DFT results

r2SCAN predicts that MoB2O6 [Pmn2_1] has an atomic volume of 13 Å^3/atom.
r2SCAN predicts that Co18Ni8Sn [Im-3m] has a modulus of elasticity in shear of 67 GPa and a Young's modulus of 179 GPa.